First-principles data

With PBE+D3(BJ), we obtain for Pt₃SSe₅ in R3, no. 146 (+3% biaxial strain in the (0001) plane, other dimensions held) a mean distance to the nearest neighbour of 2.509 Å, a shortest distance from Pt to its first shell of neighbours of 2.456 Å and a longest distance from Pt to its first shell of neighbours of 2.561 Å. With PBEsol, we obtain for W3Ti in R-3m (on the lattice of W3Mo) a mean distance to the nearest neighbour of 2.728 Å and a mean distance from the Ti site to its 8 nearest neighbours of 2.728 Å. Calculations on RbBe₂BO₃F₂ in R32, no. 155 (on the lattice of CsBe2BO3F2) with PBE yield a mean distance to the nearest neighbour of 1.645 Å and a mean distance from the Rb site to its 6 nearest neighbours of 2.999 Å. Calculations on Mg2SiGeO6 in R3 (+1.5% biaxial strain in the (0001) plane, other dimensions held) with LDA yield a mean distance to the nearest neighbour of 1.857 Å, a shortest distance from Si to its first shell of neighbours of 1.780 Å and a longest distance from Si to its first shell of neighbours of 1.848 Å. Calculations on ScGeBi3Se7 in P3m1 (+5.4% shear strain between [0001] and [11-20]) with r²SCAN+rVV10 yield a mean distance to the nearest neighbour of 2.787 Å, a shortest distance from Ge to its first shell of neighbours of 2.789 Å and a longest distance from Ge to its first shell of neighbours of 2.849 Å. With PBE, we obtain for Ti₇TaSiC₃ in Cm, no. 8 (+4.5% shear strain between [001] and [010]) a mean distance to the nearest neighbour of 2.135 Å, a shortest distance from Ta to its first shell of neighbours of 2.124 Å and a longest distance from Ta to its first shell of neighbours of 2.141 Å. Calculations on ordered Ge₀.₅Si₀.₅C in P3m1, no. 156 (on the lattice of SnSiC2) with PBEsol yield a mean distance to the nearest neighbour of 2.017 Å and a mean distance from the Ge site to its 4 nearest neighbours of 2.065 Å. Calculations on ordered Sn₀.₂Ge₀.₁Si₀.₇ in R3m, no. 160 (+3% biaxial strain in the (0001) plane, other dimensions held) with r²SCAN yield a mean distance to the nearest neighbour of 2.433 Å, a shortest distance from Ge to its first shell of neighbours of 2.506 Å and a longest distance from Ge to its first shell of neighbours of 2.677 Å. Calculations on Nb3CN2 in C2/m (-2.25% biaxial strain in the (001) plane, other dimensions held) with PBEsol yield a mean distance to the nearest neighbour of 2.147 Å, a shortest distance from C to its first shell of neighbours of 2.141 Å and a longest distance from C to its first shell of neighbours of 2.174 Å. With r²SCAN, we obtain for KLaSiS₄ in P2₁/m, no. 11 (+2.4% biaxial strain in the (001) plane, other dimensions held) a mean distance to the nearest neighbour of 2.402 Å, a shortest distance from Si to its first shell of neighbours of 2.107 Å and a longest distance from Si to its first shell of neighbours of 2.132 Å. Calculations on a freestanding sheet of WMo₂S₆ (+2.4% biaxial strain in its plane) with PBE yield a mean distance to the nearest neighbour of 2.430 Å, a height between the outermost atoms of 3.081 Å, a shortest distance from S to its first shell of neighbours of 2.429 Å and a longest distance from S to its first shell of neighbours of 2.434 Å. Calculations on a freestanding sheet of Zr₂P₂ClBr with PBEsol yield a mean distance to the nearest neighbour of 2.637 Å, a height between the outermost atoms of 7.390 Å, a lattice constant a of 3.807 Å and a mean distance from the P site to its 4 nearest neighbours of 2.557 Å. With PBE+D3(BJ), we obtain for TiSnS₃Se in P3m1, no. 156 (+2.4% biaxial strain in the (0001) plane, other dimensions held) a mean distance to the nearest neighbour of 2.539 Å, a shortest distance from Se to its first shell of neighbours of 2.612 Å and a longest distance from Se to its first shell of neighbours of 2.612 Å. With r²SCAN+rVV10, we obtain for Sn₄SSe₂Te in Pm, no. 6 (on the lattice of Ge4SSe2Te) a mean distance to the nearest neighbour of 2.689 Å and a mean distance from the Sn site to its first shell of neighbours of 2.707 Å. With PBEsol, we obtain for Te-I (remark: doubtful) a mean distance to the nearest neighbour of 2.928 Å. With PBE, we obtain for a sheet of TiSn2S6 (+0.75% biaxial strain in its plane) a mean distance to the nearest neighbour of 2.523 Å, a height between the outermost atoms of 2.954 Å, a shortest distance from Ti to its first shell of neighbours of 2.474 Å and a longest distance from Ti to its first shell of neighbours of 2.497 Å.